Compound, System, Theory, Remark, "Core-level Mo 3d5/2 binding energy (from the Fermi level, calibrated to one measured line) [eV]", Core-level Mo 3d5/2 binding-energy shift (relative to the substrate's own line) [eV]
adsorbate-free Mo(110), "surface Mo atom (bonded to 10 Mo, and to N of the adsorbate; 0.1 Å above the adsorbate-free surface's top heavy atom; one of 4 alike) beside the adsorbed product of the step N2H4 → NH2* + NH2* (N2H4 dissociates at its N-N bond), surface coverage 0.89 nm⁻²", RPBE ΔSCF on r²SCAN+rVV10 geometries, the product may have lower forms, 227.73, -0.16